{"compound": "tetragonal AlCr4V5", "space_group": "P4/mmm, #123", "method": "r2SCAN + spin-orbit coupling", "MAE per unit volume [MJ/m³]": -0.28, "magnetocrystalline energy [meV per magnetic atom]": -0.025}
{"compound": "tetragonal Ru4Zr5Hf", "space_group": "P4/mmm, #123", "method": "r2SCAN", "mean atomic volume [Å^3/atom]": 18.3}
{"compound": "tetragonal PtIr4V5", "space_group": "P4/mmm, #123", "method": "r2SCAN", "largest on-site spin moment (sphere-integrated) [μB]": 0.68}
{"compound": "orthorhombic titanium dioxide (TiO2)", "space_group": "Pnma, #62", "measured": "TiO2 (anatase, I41/amd): electron mass = 1 m_e (single crystal)", "method": "r2SCAN", "conduction-band effective mass [m0]": 2.50}